{"formula": "β-Si3N4", "sg": "P63/m", "case": "interstitial Si, charge +3, spin 1/2, about Cs symmetry, nucleus: N with 3 Si at 1.76 to 1.80 Å, 2.29 Å from the atom with the most spin", "xc": "PBEsol on HSE06 geometries", "isotropic ¹⁴N hyperfine coupling a [MHz]": 16.1, "axial ¹⁴N hyperfine coupling b (A∥ = a + 2b) [MHz]": 6.28, "net spin on the atom (in its Voronoi cell) [electrons]": 0.122}